- NbW3S2Se6 (#44): rVV10 D(E) averaged from about 0.4 eV below to about 0.4 eV above E_F 0.377 states/eV per atom
- β-cobalt, (111) surface, 4.0 Å thick film: MEAM (force field) surface energy σ 1.90 J m-2; vs expt.: Co (Fm-3m): mean surface energy = 1.95 J/m² (solid at melting point)
- Mg2Zn5S6Se (#160), In_Zn (site 5 of 5), site fraction 1/15: HSE06 hybrid DFT (remark: doubtful: it includes the strain energy of another functional's geometry) ΔE_sub 1.98 eV
- La2Fe2Al2C (C2/m), (010) surface, 4.2 Å film: r2SCAN meta-GGA surface energy σ 1.47 J m-2
- TlInZrBr6 (R3): DD-r²SCANH calculated electronic band gap 3.68 eV
- Ni5Al3 (#65), Mn_Ni (next to 4 Al and 8 Ni), site fraction 1/20: r²SCAN+rVV10 D(E) averaged from about 0.4 eV below to about 0.4 eV above E_F 0.472 states/eV per atom, spin polarisation of the electronic states near the Fermi level -2.30 %, net magnetic moment of the simulation cell (spin only) 4.655 μ_B, highest spin magnetic moment among all atomic sites 3.558 μ_B
- Co2NbGe2 (I4/mmm): DFT (PBEsol) volume 13.5 Å³/atom
- Rh2NiAl3 (P4/mmm): r2SCAN meta-GGA volume 12.7 Å³/atom
- BaTaO3 (#221): r2SCAN meta-GGA D(E) averaged from about 0.4 eV below to about 0.4 eV above E_F 0.234 states/eV per atom
- Ni5As (C2/m), (110) surface, 4.1 Å film: LDA (VWN) (remark: doubtful: it includes the strain energy of another functional's geometry) surface energy σ 2.04 J m-2
- MoFe2Al (Fm-3m): r2SCAN meta-GGA (remark: not the ground state) D(E) averaged from about 0.4 eV below to about 0.4 eV above E_F 0.694 states/eV per atom, spin polarisation of the electronic states near the Fermi level 78.04 %, highest spin magnetic moment among all atomic sites 0.611 μ_B
- Sr2Pt3Ga4Sn (#115), V_Ga^0 (site 1 of 3), supercell of 30 atoms: r2SCAN meta-GGA D(E) averaged from about 0.4 eV below to about 0.4 eV above E_F 0.417 states/eV per atom
- MnPt3O6 (#65), V_O^0 (4-fold site), vs. pure elements, 30 atoms/cell: HSE06 hybrid DFT (remark: not the ground state; doubtful: it includes the strain energy of another functional's geometry) formation energy E_f 3.18 eV
- Mg2B (C2/m), (010) surface, 9.4 Å film: rMS-RPBEl (remark: doubtful) D(E) averaged from about 0.2 eV below to about 0.2 eV above E_F 0.364 states/eV per atom
- BaLaRu2Ge2 (#99), Pt_Ru, site fraction 1/8: HSE06 hybrid DFT ΔE_sub -0.71 eV
- Ti5NiGa4 (P4/mmm), (110) surface, 5.9 Å film: DFT (PBEsol) work function 4.14 eV
- TlCdZrF7 (#63), V_F^0 (site 4 of 4), supercell of 40 atoms: r2SCAN meta-GGA net magnetic moment of the simulation cell (spin only) 1 μ_B
- Sc4In3N7 (#44), C_N (site 3 of 7), site fraction 1/14: HSE06 hybrid DFT (remark: doubtful: it includes the strain energy of another functional's geometry) ΔE_sub 4.06 eV
- CoPt4Cu3 (#1): HSE06 hybrid DFT D(E) averaged from about 0.4 eV below to about 0.4 eV above E_F 0.394 states/eV per atom, spin polarisation of the electronic states near the Fermi level -10.26 %, highest spin magnetic moment among all atomic sites 2.419 μ_B
- Ti2BN (#63): DFT (PBEsol) D(E) averaged from about 0.4 eV below to about 0.4 eV above E_F 0.379 states/eV per atom
- L12 PtNi3 (Pm-3m), (311) surface, 4.3 Å film: HSE06 hybrid DFT calculated electronic band gap 0.00 eV
- MgCd3SeTe3 (#160), V_Se^0, supercell of 32 atoms: DD-r²SCANH calculated max. energy gap near E_F 2.008 eV, calculated occupied-unoccupied gap 2.008 eV
- SrBiAsS6 (#149): WC D(E) averaged from about 0.4 eV below to about 0.4 eV above E_F 0.637 states/eV per atom
- ZrVN2 (#156), Nb_Zr (site 1 of 3), 16.7% Nb-doped: DFT (PBEsol) D(E) averaged from about 0.4 eV below to about 0.4 eV above E_F 0.636 states/eV per atom